{"formula": "ScFe₆P₄", "sg": "P6̄m2", "xc": "r²SCAN", "total magnetic moment per atom [Bohr magnetons per atom]": 0.00}
{"formula": "AcBiOTe₂", "sg": "R3̄m", "xc": "HSE06", "calculated band gap [eV]": 1.47}
{"formula": "RbOH", "sg": "I4/m", "xc": "r²SCAN", "volume [Å3/atom]": 14.8}
{"formula": "cesium pentafluoroaluminate", "sg": "P4/mmm", "xc": "HSE06", "calculated smallest valence-to-conduction band separation at the same k-point [eV]": 7.91}
{"formula": "(NH₄P)(PNH₂F₂)", "sg": "Pc", "xc": "r²SCAN+D4", "volumetric mass density [g/cc]": 1.69, "decomposition energy ΔEd (compound minus competing phases) [meV/atom]": 159}
{"formula": "Li₂Ag₂SiTe₄", "sg": "I4̄2m", "xc": "r²SCAN", "volume [Å3/atom]": 27.2}
{"formula": "Na₅CuO₂Se", "sg": "P4/mmm", "xc": "r²SCAN+rVV10", "volume [Å3/atom]": 18.8}
{"formula": "KLiMg₂H₆", "sg": "P312", "xc": "HSE06", "formation energy from the elements [eV atom⁻¹]": -0.28}
{"formula": "Ge2SbTe2", "sg": "R3m", "case": "start: HSE06", "xc": "GW (G₀W₀@HSE06)", "calculated band gap [eV]": 0.42}
{"formula": "K₃Mg₄Se₄Br₃", "sg": "Cmc2₁", "xc": "r²SCANh", "volume [Å3/atom]": 30.9}
{"formula": "Cs₃TiS₄", "sg": "Pmm2", "xc": "r²SCAN+rVV10", "total magnetic moment per atom [Bohr magnetons per atom]": 0.00}
{"formula": "NaBeAs", "sg": "P6₃/mmc", "xc": "HSE06", "total magnetic moment per atom [Bohr magnetons per atom]": 0.00}
{"formula": "lithium zinc silicate", "sg": "C222₁", "xc": "DD-r²SCANH with spin-orbit coupling", "DD-r²SCANH Eg(min. direct) − Eg(fundamental) [eV]": 0.00}
{"formula": "CsTe2O6", "sg": "R-3m", "xc": "r²SCAN", "bulk modulus B [GPa]": 116}
{"formula": "LaHfTaO₆", "sg": "Cm", "xc": "PBE", "calculated band gap [eV]": 4.13}
{"formula": "potassium tetrafluorozincate", "sg": "Fd3̄m", "xc": "r²SCAN", "volumetric mass density [g/cc]": 3.00, "E_coh per atom [eV atom⁻¹]": 3.71}
{"formula": "CsLaHgTe₃", "sg": "Cmcm", "xc": "r²SCAN", "volume [Å3/atom]": 40.5}
{"formula": "lithium beryllium silicate", "sg": "I4̄", "xc": "r²SCAN", "total magnetic moment per atom [Bohr magnetons per atom]": 0.00}
{"formula": "BeAlReO₆", "sg": "P2₁", "xc": "r²SCAN+rVV10", "volumetric mass density [g/cc]": 4.65, "decomposition energy ΔEd (compound minus competing phases) [meV/atom]": 70, "E_coh per atom [eV atom⁻¹]": 6.02}
{"formula": "CrHfS₃", "sg": "Pna2₁", "xc": "r²SCAN", "maximum altermagnetic spin splitting [eV]": 0.16, "average altermagnetic spin splitting [eV]": 0.031, "E(lowest non-altermagnetic order) − E(lowest altermagnetic order) [meV per magnetic atom]": 3.9}
{"formula": "europium carbodiimide", "sg": "Pnma", "xc": "r²SCAN+rVV10", "bulk modulus B [GPa]": 58}
{"formula": "PbLuAgF₆", "sg": "Imm2", "xc": "PBE0", "calculated smallest valence-to-conduction band separation at the same k-point [eV]": 5.91, "calculated band-gap energy (incl. SOC) [eV]": 5.63, "volumetric mass density [g/cc]": 7.30, "decomposition energy ΔEd (compound minus competing phases) [meV/atom]": 21}
{"formula": "Ar2FeScF6", "sg": "Fm-3m", "xc": "r²SCAN+U", "largest local moment [μ_B]": 4.16, "μ_0M_s [T]": 0.00, "magnetic energy difference ΔE = E_other − EFM (lowest-energy other order) [meV per magnetic atom]": -2}
{"formula": "SbTeBr", "sg": "P3m1", "xc": "HSE06", "calculated smallest valence-to-conduction band separation at the same k-point [eV]": 1.15}
{"formula": "Cs2LiLaBr6", "sg": "R-3m", "xc": "r²SCAN+rVV10", "volume [Å3/atom]": 35.3}
{"formula": "Ba₂HfO₄", "sg": "I4/mmm", "xc": "r²SCAN", "rigidity modulus [GPa]": 62, "Young's modulus [GPa]": 159}
{"formula": "Lu₅Bi₃", "sg": "P6₃/mcm", "xc": "r²SCAN", "largest local moment [μ_B]": 0.19, "μ_0M_s [T]": 0.05, "absolute value of the spin polarization at EF [%]": 2, "magnetic energy difference ΔE = E_other − EFM (lowest-energy other order) [meV per magnetic atom]": 2}
{"formula": "Ba₃Fe₂TeO₉", "sg": "P6₃/mmc", "xc": "r²SCAN+U", "largest local moment [μ_B]": 3.91, "μ_0M_s [T]": 0.00, "magnetic energy difference ΔE = E_other − EFM (lowest-energy other order) [meV per magnetic atom]": -23}
{"formula": "Lu5MoBi3", "sg": "P63/mcm", "xc": "r²SCAN", "total magnetic moment per atom [Bohr magnetons per atom]": 0.08}
{"formula": "FeThI₅Br", "sg": "P1̄", "xc": "r²SCAN+U+rVV10", "volume [Å3/atom]": 42.1}
{"formula": "RbTlTe", "sg": "P2₁3", "xc": "HSE06", "calculated band gap [eV]": 2.01}
{"formula": "La₂V₂O₃S₂", "sg": "I4/mmm", "xc": "r²SCAN", "volumetric mass density [g/cc]": 5.62, "decomposition energy ΔEd (compound minus competing phases) [meV/atom]": 20, "E_coh per atom [eV atom⁻¹]": 6.22}